Simulation summary

Compound  Symmetry  System  Method  Result
MnFe2ZrTe2  P-4m2  -  DFT-PBE  largest site-resolved magnetic moment 3.39 μ_B; μ_0M_s 0.33 T; magnitude of the spin polarization at the Fermi level 100 %; energy advantage of parallel spin alignment over the best alternative arrangement 4 meV per magnetic atom
CrSiB  Cmcm  no spin  DFT (r2SCAN)  calculated density 5.36 g/cm³; E_coh 4.97 eV/atom; total DOS at the Fermi energy 0.38 per eV per atom